Zr4Zn2S [C2/m], (100) surface, 4.4 Å film; DFT (LDA) (remark: doubtful: it includes the strain energy of another functional's geometry); surface formation energy: 2.05 J m-2
TlSbO4 [Cmmm], (100) surface, 13.7 Å film; DFT-PBEsol; surface formation energy: 1.54 J m-2
tetragonal Co3Pt4Ni [I4/mmm], (100) face, 3.8 Å thick layer; MACE-MPA-0 (machine-learned potential); surface formation energy: 2.01 J m-2
trigonal HfTaN2 [P-3m1], (10-10) face, 7.7 Å thick layer; DFT-HSE06 (remark: doubtful: it includes the strain energy of another functional's geometry); surface formation energy: 1.77 J m-2
monoclinic Sc5SiS5 [C2/m], (100) face, 5.5 Å thick layer; DFT-HSE06 (remark: doubtful: it includes the strain energy of another functional's geometry); surface formation energy: 1.64 J m-2
hexagonal Mg4PtPdGe2 [P-6m2], (11-20) face, 4.4 Å thick layer; DFT-r2SCAN; surface formation energy: 1.00 J m-2
NiCu2 [P-3m1], (10-11) surface, 10.2 Å film; EAM (force field); surface formation energy: 2.28 J m-2
zinc-blende LiCl, (110) face, 11.5 Å thick layer; MACE-MPA-0 (machine-learned potential); surface formation energy: 0.22 J m-2
tetragonal Ti3Nb2Ru5 [P4/mmm], (101) face, 12.0 Å thick layer; vdW-DF3-opt2 (remark: doubtful: it includes the strain energy of another functional's geometry); surface formation energy: 2.91 J m-2
cubic AuInSn [F-43m], (110) face, 7.0 Å thick layer; PET-OMat-S (machine-learned potential); surface formation energy: 0.42 J m-2
hexagonal YRhIn [P-62m], (10-10) face, 19.2 Å thick layer; DFT (LDA) (remark: doubtful: it includes the strain energy of another functional's geometry); surface formation energy: 1.54 J m-2
hexagonal Sc3Rh2In3 [P-62m], (10-10) face, 6.4 Å thick layer; rMS-RPBEl (remark: doubtful: it includes the strain energy of another functional's geometry); surface formation energy: 1.53 J m-2
monoclinic RbBr2Cl [Cm], (010) face, 12.8 Å thick layer; DFT-r2SCAN (remark: doubtful: it includes the strain energy of another functional's geometry); surface formation energy: 0.08 J m-2
CuAl2-type FeGe2, (100) face, 11.6 Å thick layer; PET-OMat-S (machine-learned potential); surface formation energy: 1.17 J m-2
tetragonal ordered Ta3W0.5Mo0.5 [I4/mmm], (100) face, 9.1 Å thick layer; r²SCAN+SOC (remark: doubtful: it includes the strain energy of another functional's geometry); surface formation energy: 2.73 J m-2
MgAg8In2 [C2/m], (110) surface, 8.1 Å film; MS-PBEl (remark: doubtful: it includes the strain energy of another functional's geometry); surface formation energy: 0.93 J m-2
tetragonal Ni2ZrGe2 [I4/mmm], (100) face, 7.6 Å thick layer; DFT-HSE06 (remark: doubtful: it includes the strain energy of another functional's geometry); surface formation energy: 2.09 J m-2
CuInS2 [Pnma], (010) surface, 9.5 Å film; DFT-HSE06; surface formation energy: 0.37 J m-2
trigonal Sc3Pt2 [P-3m1], (10-10) face, 3.9 Å thick layer; DFT-r2SCAN; surface formation energy: 1.80 J m-2
orthorhombic Mg5In [Amm2], (100) face, 9.7 Å thick layer; TM (remark: doubtful: it includes the strain energy of another functional's geometry); surface formation energy: 0.91 J m-2
rhombohedral SrNiGe2 [R-3m], (11-20) face, 6.0 Å thick layer; BEEF-vdW (remark: doubtful: it includes the strain energy of another functional's geometry); surface formation energy: 0.77 J m-2
orthorhombic LiLaGe2 [Pnma], (001) face, 10.8 Å thick layer; DFT-PBEsol; surface formation energy: 1.08 J m-2
orthorhombic TaMn2B4 [Immm], (010) face, 4.7 Å thick layer; DFT-PBEsol; surface formation energy: 3.84 J m-2
orthorhombic CdSeO4 [Pmn2_1], (100) face, 13.1 Å thick layer; DFT (LDA) (remark: doubtful: it includes the strain energy of another functional's geometry); surface formation energy: 0.51 J m-2